First-principles data

Crystal & System & Method & Mean length of its N-Al bonds to the surface (before the kick) [Å] & Bader charge of the kicked N (before the kick) [e] & Mean Bader charge of the Al bonded to it (before the kick) [e] \\
\hline
clean AlN(101̄0) surface & recoil ejection of N from the surface, kick along the outward normal to the N atom, which has 3 N-Al bonds to the surface and is outermost, 0.93 nm² cell at 0 K & r2SCAN & 1.80 & -2.31 & 2.37 \\